Simulation summary

Crystal	Space group	Theory	Splitting between the top two valence bands at the VBM [eV]	Minimum CB to CB+1 separation ΔE_min around the CBM [eV]	Minimum splitting between the top two valence bands near the VBM [eV]	Magnitude of the exchange splitting of the conduction band edge [eV]	Energy separation between the VBM and the opposite-spin valence band edge [eV]
Li10Hf2MoN8	P2_1/m	r²SCAN	0.04	0.00	0.00	0.00	0.00